Calculated properties

Crystal	Space group	Case	Theory	Remark	Result
Pd2Si	P-62m, #189	vacancy-mediated migration of lithium, on Pd's site, paired with a vacancy of Pd, rich limits set by the pure elements or spontaneous vacancies, ignoring other compounds	DFT-r2SCAN	this method missed its lab check; the whole cell distorts, so it may depend on the cell's size; diffusion in real samples may be far faster	activation energy of diffusion with equilibrium vacancies (Pd-rich) 2.70 eV; activation energy of diffusion with equilibrium vacancies (Si-rich) 1.66 eV
subsurface interstitial P under the Si-terminated TaSi2(10-12) surface	-	1.0 P atoms/nm², most stable site 2.15 to 4.3 Å deep	r²SCAN+rVV10 on rescaled rev-vdW-DF2 geometries	the same calculation in rev-vdW-DF2 missed its lab check on pure metals; metastable, as a structure with a displaced host atom lies over 1 eV lower	absorption energy (P taken from gaseous PH3 minus 3/2 H2, negative if exothermic) 3.99 eV; energy relative to P on the surface 5.39 eV
the reaction Al(N(CH3)2)3* → Al(N(CH3)2)2* + N(CH3)2* on Al/Ni-terminated NiAl(110) precovered with 3.0 (EtCp) per nm²	-	1.64 nm² cell	RPBE//rev-vdW-DF2	the layer rearranges into a higher form than its reference, and a lower one may exist	energy of the transition state relative to the gas-phase reactant 4.01 eV
amorphous GaZnO_x (Ga/Zn = 1/2)	-	Zn atom (bonded to 4 O at 1.93 to 2.01 Å), defect-free, quenched sample 6	DFT-r2SCAN	such values missed their lab check; a learned potential made the glass	quadrupole coupling C_Q of ⁶⁷Zn 7.3 MHz; field-gradient asymmetry η 0.77
α-cristobalite SiO2(101) with 4.9 single silanols per nm²	-	reaction B-O-H* + TiCl4 → B-O-TiCl3* + HCl (next cycle's ligand exchange; following O-H* + BCl3 → O-BCl2* + HCl and then O-BCl2* + H2O → O-BCl(OH)* + HCl and then O-BCl(OH)* + H2O → O-B(OH)2* + HCl; the grafted B is bonded to one O of the surface), 1.63 nm² cell	HSE06-D3(BJ)//r²SCAN+rVV10	-	computed gap of the thin slab with its surface states (before the step) 7.70 eV; highest occupied level of the slab (before the step, relative to vacuum) -8.97 eV; lowest unoccupied level of the slab (before the step, relative to vacuum) -1.27 eV; computed gap of the thin slab with its surface states (at the transition state) 4.38 eV; computed gap of the thin slab with its surface states (after the step, with any gaseous product gone) 4.61 eV; highest occupied level of the slab (after the step, with any gaseous product gone, relative to vacuum) -8.67 eV
an O vacancy with added N near the interface of amorphous Al2O3 on amorphous InGaZn4O7	-	1.9 Å into the amorphous Al2O3 from interface 1	DFT-r2SCAN	one site in one model; one charge is only metastable; the glass itself may hold the carrier; includes a wider rearrangement of the stack; the same calculation in HSE06 missed its lab check	transition level above valence band of amorphous InGaZn4O7 (+5/+4) -0.46 eV
amorphous In-Ga-Zn oxide (In:Ga:Zn = 1:3:6)	-	O atom (bonded to 1 Ga and 3 Zn; 3.82 Å from the defect) at an O vacancy (charge +2; the missing O was bonded to 4 Zn; nearest metals Zn at 2.1 Å, Zn at 2.6 Å, Zn at 2.8 Å, Zn at 2.9 Å and Ga at 3.5 Å)	LAK on r²SCAN geometries	such values missed their lab check; a learned potential made the glass	quadrupole coupling C_Q of ¹⁷O -1.55 MHz
monoclinic Ga2O3	-	indium-hafnium pair (In_Ga–Hf_Ga), charge +1, on the Ga site with 6 O at 1.94 to 2.07 Å, atom: Hf with 6 O at 2.01 to 2.15 Å, part of the defect	HSE06 ΔSCF on r²SCAN geometries	such values missed their lab check, which had only other elements; the frozen core may make Hf's shifts 10 to 20% too large	core-level Hf 4f binding-energy shift (relative to Hf on Ga's site at charge +1) 0.00 eV